Calculated properties

When Pca2_1 Hf0.5Zr0.5O2:Ge with 3.12% Ge on the cation sublattice and 3.12% uncompensated O vacancies on the O sublattice (fully relaxed, single Zr16Hf15GeO62 SQS) is calculated with DFT (r2SCAN) (remark: not checked against measurements), the εr^S (static, mean) is 24.1, the average high-frequency dielectric constant ε∞ is 5.11, the εa at fixed strain (static, long axis) is 20.4, the ε22^S (static) is 26.4 and the εcc(0) at fixed strain, c being the polar axis is 25.6. We ran r2SCAN + Boltzmann transport with a constant mean free path on SrAu2Si2 (space group I4/mmm) (r2SCAN structure) (remark: not checked against measurements) and found that its transverse ordinary magnetoresistance Δρ/ρ0 (three-axis mean, B × mean free path = 100 T·nm) is 0.82 %, its transverse ordinary magnetoresistance Δρ/ρ0 (three-axis mean, B × mean free path = 1000 T·nm) is 26 %, its orbital Δρ∥/ρ0 averaged over three axes at Bℓ = 100 T·nm is 0.27 % and its orbital Δρ∥/ρ0 averaged over three axes at Bℓ = 1000 T·nm is 9.6 %. When the decomposition of gaseous NH2Br⁻ (loosely associated fragments) into neutral NH2 and the Br⁻ anion is calculated with ωB97M-V//ωB97X-D3(BJ) (remark: not checked against measurements), the dissociation energy D_0 is 0.40 eV. When one Pd atom on free-standing monolayer GaS with one S vacancy in the upper face is calculated with HSE06+rVV10 on r2SCAN+rVV10 geometries (remark: the same calculation in r2SCAN+rVV10 missed its lab check), the E_ads at the most favorable site, referenced to the isolated atom, positive for binding is 4.44 eV, the relative energy of the permeation transition state (reference: isolated atom) is -1.50 eV, the energy relative to an adatom on the pristine sheet at its deepest site is -2.57 eV and the ΔETS for passing through the sheet (ref. adatom on pristine sheet) is 0.38 eV.